{"compound": "InGaZnO4 (amorphous, low density, 5.53 g/cm³)", "system": "In atom (bonded to 6 O at 2.11 to 2.32 Å) (the lower in coupling of 2 such), defect-free, melt-quenched sample 5", "method": "HSE06 on r2SCAN geometries", "remark": "such values missed their lab check, which had only other elements; a learned potential made the glass", "¹¹⁵In quadrupole coupling C_Q (eQV_zz/h) [MHz]": -233}